Q: What does r²SCAN+rVV10 with HSE06 band edges give for interstitial Ta in ZnTe (F-43m) (remark: a lower state may be missing; spin-orbit coupling matters here, and is left out; less sure for a partly filled d or f shell; a charge may not be stable)?
A: The ε(0/-) − Ev is 2.24 eV and the Ec − ε(0/-) is 0.08 eV.

Task: estimate the r²SCAN with HSE06 band edges result for W_i in sinoite (Si2ON2) (remark: a lower state may be missing; spin-orbit coupling matters here, and is left out; less sure for a partly filled d or f shell; the host's gap may be too narrow).
Answer: ε(0/-) − Ev 4.23 eV, Ec − ε(0/-) 2.39 eV, ε(-/2-) − Ev 5.37 eV and Ec − ε(-/2-) 1.24 eV

Q: What does HSE06 give for interstitial O in amorphous In-Ga-Zn-O with an In:Ga:Zn atomic ratio of 2:3:1 (at a site where it rests at charge 0 as a peroxide ion, with O bonded to Ga at 1.93 Å, In at 2.18 Å, In at 2.41 Å, and O bonded to Ga at 2.04 Å, Ga at 2.25 Å) (remark: a learned potential made the glass; not checked against measurements, and a related check on crystals missed; one site in one model)?
A: The ε(0/2-) − Ev is 1.53 eV.

Task: estimate the r²SCAN+rVV10+SOC result for Ta_Mo+V_Se defect complex in free-standing 2H-MoSe2 single layer (remark: such values missed their lab check).
Answer: ε(0/-) − Ev 0.38 eV, Ec − ε(0/-) 1.08 eV, position of the 0/-1 defect transition level relative to E_vac -5.10 eV, ε(-/2-) − Ev 2.12 eV, Ec − ε(-/2-) -0.65 eV and position of the -1/-2 defect transition level relative to E_vac -3.36 eV

Task: estimate the HSE06 result for Ca_Hf in monoclinic HfO2 (in its lowest form at each charge) (remark: a doubtful state; not checked against measurements).
Answer: ε(0/2-) − Ev 1.23 eV, pressure coefficient of ε(0/-2) − EV 9 meV/GPa and rate of change with pressure of EC − ET for the (0/-2) level -8 meV/GPa

Task: estimate the DD-RSH-CAM result for Mo on Al's site in MgAl2O4 spinel (Fd-3m) (remark: less sure for a partly filled d or f shell; the host's gap may be too wide).
Answer: ε(0/-) − Ev 8.00 eV and Ec − ε(0/-) 1.23 eV

Q: What does HSE06 + a hydrogenic model with r²SCAN's band mass give for Li_i in zinc-blende Ge0.5Si0.5 (No. 216) (remark: a lower state may be missing; this method missed its lab check)?
A: The ε(+/0) − Ev is 1.07 eV and the Ec − ε(+/0) is 0.02 eV.

Task: estimate the HSE06 result for O_F in fluorite CaF2 (in its lowest form at each charge) (remark: not checked against measurements).
Answer: ε(0/-) − Ev 4.19 eV, pressure coefficient of ε(0/-1) − EV 23 meV/GPa and rate of change with pressure of EC − ET for the (0/-1) level 53 meV/GPa

Task: estimate the G₀W₀@r²SCAN + r²SCAN+rVV10 relaxation energies result for Ba_Mo in 2H-MoS2 (remark: a charge may not be stable; not converged with the cell's size; a doubtful quasiparticle; not checked against measurements).
Answer: ε(+/0) − Ev 0.07 eV

Task: estimate the r²SCAN+rVV10 with HSE06 band edges result for H on N's site in h-BN (P63/mmc) (remark: the host's gap may be too narrow).
Answer: ε(2+/0) − Ev 1.40 eV, Ec − ε(2+/0) 4.11 eV, ε(0/-) − Ev 4.91 eV and Ec − ε(0/-) 0.60 eV

Q: What does DD-r²SCAN give for Al on N's site in wurtzite AlN (P63mc) (in its lowest form at each charge) (remark: not checked against measurements)?
A: The ε(+/0) − Ev is 4.15 eV, the pressure coefficient of ε(+1/0) − EV is 14 meV/GPa and the rate of change with pressure of EC − ET for the (+1/0) level is 30 meV/GPa.

Task: estimate the r²SCAN+rVV10+SOC result for Sn on W's site in free-standing monolayer 2H-WS2 (remark: such values missed their lab check).
Answer: ε(-/2-) − Ev 1.76 eV, Ec − ε(-/2-) -0.05 eV and position of the -1/-2 defect transition level relative to E_vac -3.96 eV